First-principles data

We ran r2SCAN ΔSCF on an O atom (of a hydroxyl; neighbours In at 2.08 Å (which has 4 O), In at 2.18 Å (6 O); H at 0.977 Å; 0.98 Å from the defect) at interstitial H (charge -1; as a hydroxyl; nearest metals In at 2.6 Å, Zn at 2.7 Å, In at 2.7 Å, Ga at 3.0 Å and Ga at 3.1 Å) in InGaZnO$_4$ (amorphous, low density, 4.75 g/cm³) (remark: a learned potential made the glass; metals trap two of the electrons, and in HSE06 such forms are almost never as stable as charge +1; without the cell's charged background, about 0.2 eV higher per unit of positive charge) and found that its O 1s chemical shift in binding energy, referenced to the average of all O sites in the defect-free film is 1.04 eV.